Computed values

a-InGaZnO (In:Ga:Zn = 4:1:1), In atom (with a share of the trapped electrons; neighbours O at 2.02, 2.14 and 2.19 Å; nearest metal Ga at 2.77 Å; 2.6 Å from the defect) at interstitial H (charge -1; as a hydroxyl; nearest metals In at 2.6 Å, In at 2.6 Å, Zn at 2.7 Å, In at 2.8 Å and In at 2.8 Å); LAK ΔSCF on r²SCAN geometries (remark: not checked against measurements; a learned potential made the glass; metals trap two of the electrons, and in HSE06 such forms are almost never as stable as charge +1; without the cell's charged background, about 0.2 eV higher per unit of positive charge); ΔE<sub>B</sub>(In 3d) with respect to the pristine-film In average: -0.37 eV
hydroxylated monoclinic HfO2(001), with 7.6 bridging OH per nm², Si atom (in C3H9Si; bonded to 3 C, and to O of the surface) of the adsorbed product of the step O-H* + SiMe3(NMe2) → O-SiMe3* + HNMe2, coverage 0.95 per nm²; PBEsol ΔSCF on r²SCAN+rVV10 geometries (remark: not checked against measurements; the product may have lower forms); Si 2p3/2 binding energy shift with respect to Si bound to one N and 3 C in gaseous (dimethylamino)trimethylsilane: -0.34 eV
CH<sub>3</sub>CHCH<sub>2</sub>(ads) → CH<sub>3</sub>CHCH(ads) + H(ads) on Ni-terminated δ-Ni<sub>2</sub>Si(100) (axes b < a < c); rev-vdW-DF2 (remark: this method missed its lab check); activation energy from the adsorbed reactant: 0.93 eV; apparent activation energy relative to the gas-phase reactant: -0.45 eV
hydroxylated m-ZrO<sub>2</sub>(-111) surface (4.5 bridging OH/nm²), reaction [C2H5O]* + Ru(EtCp)2 → EtCp* + [C2H5O]Ru(EtCp) (Ru(EtCp)2 = bis(ethylcyclopentadienyl)ruthenium) at a full inhibitor layer of ethanol (bound by EtOH + OH* → C2H5O* + H2O; 4.5 per nm²), less one molecule per cell,, 1.33 nm² supercell; r²SCAN+rVV10 (remark: not checked against measurements; a higher saddle may lie on the way; from a constrained structure, not a true saddle; the constraint may raise the top); E<sub>TS</sub> relative to the separated reactants: 3.01 eV; activation energy from the adsorbed state: 3.92 eV
HBr on an otherwise clean Ru(0001) surface, associative (non-dissociative) adsorption at 0.99 nm⁻²; r²SCAN+rVV10 (remark: at best metastable, as a reacted form is lower in r2SCAN+rVV10); min. d(Br–Ru), adsorbate Br to surface Ru: 2.63 Å; largest change in Br–H bond distance upon adsorption: 0.022 Å
CsCl-type RhAl with a Σ3 (44-5)/(-2-27)[1-10] asymmetric tilt grain boundary; r²SCAN; r<sub>void</sub>,max (void center to nearest nucleus): 2.44 Å
amorphous form of Ga<sub>2</sub>O<sub>3</sub>, O atom (bonded to 3 Ga at 1.85 to 2.01 Å) (the higher in coupling of 2 such), non-defective cell, melt-quench realization 4; LAK on r²SCAN geometries (remark: such values missed their lab check; a learned potential made the glass); NQCC C_Q for ¹⁷O: 4.17 MHz
the reaction SiH3OH* → SiH2OH* + H* on Si-terminated tetragonal WSi2(112); harmonic transition-state theory on optB88-vdW//rev-vdW-DF2 (remark: the same calculation in rev-vdW-DF2 missed its lab check on barriers); log10 k<sub>fwd</sub> (s⁻¹) at 200 °C: 7.9; log10 k<sub>fwd</sub> (s⁻¹) at 300 °C: 8.5; log10 k<sub>fwd</sub> (s⁻¹) at 400 °C: 9.0; common logarithm of the rate constant of the back reaction in s⁻¹ per site, at 300 °C and unit coverages: 1.2; common logarithm of the reaction probability per molecule striking the surface from the gas at 300 °C: -3.0
cubic diamond (C), monovacancy (v<sub>C</sub>), ground-state configuration in each charge state; DD-r²SCAN; Ω<sub>rel</sub> for q = -1 with E<sub>F</sub> at the valence-band maximum: 0.7 Å^3; trace of the relaxation volume tensor for q = -1, E<sub>F</sub> at the CBM: -0.2 Å^3; strain derivative of the defect formation energy, dE_f/dε, for biaxial tension in the (001) plane, q = -1, E<sub>F</sub> at the VBM: -35 meV/%; dE^f/dε under [110] uniaxial tension, charge state -1, E<sub>F</sub> = E<sub>V</sub>: -17 meV/%
P4mm PbTiO<sub>3</sub>(001) ferroelectric capacitor with SrO-terminated SrRuO<sub>3</sub>(001) top and bottom electrodes in short circuit, 17 cation planes thick, ending in TiO2, cubic perovskite SrRuO3 strained to fit the film, abrupt single-domain model, with Zr in place of all the outermost cations at its top interface, polarized away from the top interface; LDA on r²SCAN+rVV10 geometries (remark: the same calculation in HSE06 missed its lab check; sensitive to spin; carriers spilled into the film in r2SCAN+rVV10, so barriers and fields reflect a pinned band edge, not the interface); electron barrier Φ<sub>e</sub> at the interface with negative bound polarization charge: 0.69 eV; conduction-band offset from the electrode Fermi level (P toward the interface): -0.33 eV; depth of the valence-band maximum below the electrode Fermi level (P away from the interface): 0.88 eV; depth of the valence-band maximum below the electrode Fermi level (P toward the interface): 1.91 eV
a-Si<sub>3</sub>N<sub>4</sub> with an areal density of 4.3 per nm² for NH<sub>2</sub> and 4.3 per nm² for NH, reaction [C5H7O2]* + Ru(chd)(CO)3 → [C5H7O2]Ru(chd)(CO)2* + CO (Ru(chd)(CO)3 = tricarbonyl(1,3-cyclohexadiene)ruthenium) at a full inhibitor layer of acetylacetone (enol) (bound by Hacac + NH2* → C5H7O2* + NH3; 3.4 per nm²), less one molecule per cell,, supercell area 1.16 nm², p<sub>gas</sub> = 10 Pa; transition-state theory on ωB97M-V//r²SCAN+rVV10 (remark: not checked against measurements; a lower path may exist; from a constrained structure, not a true saddle; its edge-sharing tetrahedra may be unusually reactive; one patch of a glass that a learned potential made; the slab has a lower form; with estimated vibrations); activation energy of the reaction from the adsorbed state, from the local Arrhenius slope at 250 °C: 1.90 eV; log10 of the surface reaction rate constant relative to the adsorbed state, k in s⁻¹, T = 250 °C: -4.8; log10 of the reverse rate constant in s⁻¹ at 250 °C: 7.0; log10 of the reactive sticking probability at 250 °C: -15.6
gas-phase reaction Mg(NEtMe)2 + H2O → Mg(NEtMe)(OH) + HNEtMe; r²SCAN-D4//PBE0-D3(BJ) (remark: not checked against measurements); enthalpy of reaction at 298 K: -60.7 kJ/mol
Ge dangling bond back-bonded to two Ge and one O near the Al<sub>2</sub>O<sub>3</sub>/Ge(001) interface, 0.3 Å into the Ge from interface 2, the lower (001) face of Ge against Al2O3, total charge 0, reaction: Ge• + HF → Ge-F + H; r²SCAN (remark: one path at one site in one model; the released atom ends up bonded, not free; a doubtful saddle; no saddle lies above both ends; not checked against measurements); reverse energy barrier: 0.22 eV
anatase TiO2 with 1 N for O and 1 F for O in 8 formula units, lowest arrangement found, stress-free, space group Cmm2; r²SCAN+rVV10 (remark: not checked against measurements); length of the shortest cell axis: 3.780 Å; middle lattice parameter: 3.809 Å; largest of the lattice constants a, b and c: 9.530 Å; volume per f.u.: 34.30 Å^3; Δr<sub>max</sub> from ideal atomic positions: 0.13 Å
bare W(110) vs. a-SiO<sub>2</sub> (4.1 OH/nm²), initial uptake of AlCl3 after the inhibitor (dimethylamino)trimethylsilane (100 Pa; a layer with a one-molecule gap in each cell wherever it stays), precursor pressure at the surface 10 Pa; transition-state theory on rev-vdW-DF2//r²SCAN+rVV10 (no better than guessing on published processes) (remark: this method missed its lab check on sticking probabilities; first steps on ideal surfaces, not a film's selectivity; one patch of a glass that a learned potential made; the reference surface relaxed to a lower form; the slab has a lower form; this approach missed its lab check on selectivity; uptake on SiO2 may be too high; uptake on W(110) may be too high); log10 of the uptake rate ratio of W(110) to SiO<sub>2</sub> at 150 °C: 0.0; log10 of the uptake rate ratio of W(110) to SiO<sub>2</sub> at 250 °C: 0.0
gas-phase reaction SnH3(SiMe3) → SnH2 + SiHMe3; PBE0-D3(BJ) (remark: not checked against measurements); enthalpy of reaction at 298 K: 109.4 kJ/mol; entropy change of the reaction at 298 K and 1 bar: 146 J/(mol K)
CH<sub>3</sub>OH* → CH<sub>3</sub>O* + H* on Ir(111) precovered with 13.6 F/nm², surface cell area 1.03 nm²; r²SCAN+rVV10//rev-vdW-DF2 (remark: the same calculation in rev-vdW-DF2 missed its lab check on clean surfaces' barriers; any barrier to entering the layer is left out); apparent activation energy relative to the gas-phase reactant: -0.41 eV
OH-terminated amorphous Al<sub>2</sub>O<sub>3</sub> (7.2 OH nm⁻²), reaction GaMe3 → GaMe2* + Me* (GaMe3 = trimethylgallium), supercell area 1.11 nm², p<sub>gas</sub> = 10 Pa; transition-state theory on HSE06-D3(BJ)//r²SCAN+rVV10 (remark: r2SCAN+rVV10 missed its lab check on sticking probabilities; includes a surface proton's move; one patch of a glass that a learned potential made; other bonds change too; the slab has a lower form; with estimated vibrations); log10 of the surface reaction rate constant relative to the adsorbed state, k in s⁻¹, T = 250 °C: -2.8
PF<sub>3</sub> adsorbed on the (100) facet of RuAl with Al as the terminating layer; rev-vdW-DF2 (remark: an adsorbate has partly split; some starts fell apart, so it may be short-lived); minimum bond length from adsorbed-species phosphorus to surface aluminum: 2.71 Å; minimum bond length from adsorbed-species fluorine to surface aluminum: 1.79 Å; d<sub>max</sub>(F-P) within the adsorbate: 2.10 Å
OH-terminated amorphous SiO<sub>2</sub> (4.1 OH nm⁻²), inhibitor layer of trimethoxy(propyl)silane (bound by Si(nPr)(OMe)3 + H* → SiC5H13O2* + CH4O), 1.45 nm² supercell; optB88-vdW//r²SCAN+rVV10 (remark: r2SCAN+rVV10 missed its lab check on layers' densities and losses; one patch of a glass that a learned potential made; the slab has a lower form; this layer may not form); reaction energy per molecule for raising the grafting density from 0 to 0.7 nm⁻²: -1.12 eV; reaction energy per molecule for raising the grafting density from 0.7 to 1.4 nm⁻²: -0.97 eV; reaction energy per molecule for raising the grafting density from 1.4 to 2.1 nm⁻²: -0.70 eV; reaction energy per molecule for raising the grafting density from 2.1 to 2.8 nm⁻²: -0.71 eV; reaction energy per molecule for raising the grafting density from 2.8 to 3.4 nm⁻²: 1.08 eV
the product complex of the gas-phase ligand exchange RhCl3 + BH3 → RhHCl2 + BH2Cl, singlet; PBE0-D3(BJ)//ωB97X-D3(BJ) (remark: not checked against measurements; a ground state's spin is unsure); H(298 K) − ΣH(free reactants, 298 K): -255.1 kJ/mol
bare Mo(110), ordered monolayer of the thiol C12H23F3S (R-SH → RS* + ½ H2, R = 12,12,12-trifluorododecyl), 3.58 molecules per nm², 1 per cell; optB88-vdW on rev-vdW-DF2 geometries (remark: not checked against measurements; noisy by about 0.05 eV); work function of the bare surface: 4.85 eV
a single Hf adatom on bare TiN(100); r²SCAN+rVV10 (remark: this method missed its lab check on metal adatoms; the program warned about an electronic state); E<sub>ads</sub> (vs. isolated atom, negative = bound): -3.868 eV
aqueous conversion of [Zr(C2H5O2)(OH)3(H2O)] (distorted octahedral, singlet, ligand bound by 1 alcohol O and 1 alcohol OH, protonated at coordinated alcohol O) to [Zr(C2H5O2)(OH)3(H2O)2] (octahedral, singlet, ligand bound by 1 alcohol O, protonated at alcohol O), balanced by liquid water; ligand, in any protonation state: ethylene glycol; r²SCAN-D4/SMD//B3LYP-D4 with no outer waters (remark: not checked against measurements); standard Gibbs energy change (ΔG°, 25 °C): 10.7 kJ/mol